Simulation summary

r2SCAN+rVV10 run on Pca2₁ ZrO2 with Ge on 6.25% and Ce on 6.25% of the cation sites, 0 GPa, Zr28Ge2Ce2O64 quasirandom supercell, single configuration, single domain, 1-axis on the long axis, 3-axis on the polarization vector as defined from cubic fluorite (remark: not checked against measurements) finished: elastic tensor component C44 = 64 GPa, elastic tensor component C55 = 44 GPa, elastic tensor component C66 = 85 GPa
DFT-HSE06 run on o-HfO2 (Pca2_1) anion-doped with Se on 1.56% of the anion sublattice, fully relaxed Hf32O63Se supercell, single-domain, x_1 along the long axis and x_3 along P, with P referenced to fluorite (remark: not checked against measurements) finished: elastic tensor component C44 = 93 GPa, elastic tensor component C55 = 88 GPa, elastic tensor component C66 = 129 GPa
DFT-HSE06 run on Pca2₁ Hf0.5Zr0.5O2 with La on 6.25% and W on 3.12% of the cation sites, 0 GPa, Zr15Hf14La2WO64 quasirandom supercell, single configuration, single domain, 1-axis on the long axis, 3-axis on the polarization vector as defined from cubic fluorite (remark: not checked against measurements) finished: elastic tensor component C44 = 86 GPa, elastic tensor component C55 = 63 GPa, elastic tensor component C66 = 109 GPa
DFT-HSE06 run on polar Pca2₁ phase of HfO2 with 6.25 cat.% Na and compensating vacancies on 4.69% of O sites, 0 GPa, Hf30Na2O61 quasirandom supercell, single configuration, single domain, 1-axis on the long axis, 3-axis on the polarization vector as defined from cubic fluorite (remark: not checked against measurements; the polar phase is strongly distorted) finished: elastic tensor component C44 = 74 GPa, elastic tensor component C55 = 63 GPa, elastic tensor component C66 = 87 GPa